Calculated properties

crystal; space group; system; theory; result
Co3Cu2Al8; Cmmm; point defect Ir_Co (8-fold site), site fraction 1/6; r²SCAN; density of states within about 0.4 eV of the Fermi energy 0.334 states/eV per atom
ZrNiCuSi2; I-4m2; -; PBEsol; density of states within about 0.4 eV of the Fermi energy 0.302 states/eV per atom
Mg4Ta3MnN8; R-3m; -; r²SCAN; "density of states within about 0.4 eV of the Fermi energy 0.254 states/eV per atom; near-E_F spin polarization 31.38 %; maximum site-projected spin moment 3.973 μB"
Ta6NbN7; Amm2; point defect N_i^0, supercell of 28 atoms; HSE06; density of states within about 0.4 eV of the Fermi energy 0.121 states/eV per atom
ZrTaSnTe6; P1; -; rVV10; density of states within about 0.4 eV of the Fermi energy 0.471 states/eV per atom
Ba3ScHf2O9; P-3m1; neutral Ba vacancy (site 1 of 2), 30-atom cell; r²SCAN; density of states within about 0.4 eV of the Fermi energy 0.795 states/eV per atom
Ti4AlCN2; P6_3/mmc; -; HISS; density of states within about 0.4 eV of the Fermi energy 0.271 states/eV per atom
La3Ir2; R-3; point defect Gd_La (14-fold site), site fraction 1/18; r²SCAN; "density of states within about 0.4 eV of the Fermi energy 0.747 states/eV per atom; near-E_F spin polarization -1.62 %; cell spin magnetic moment 6.403 μB; maximum site-projected spin moment 7.152 μB"